Simulation summary

formula; symmetry; case; theory; effective mass of electrons [m0]
Zr2ScKO6; Pmm2; at 6 gigapascals; vdW-DF2; 1.00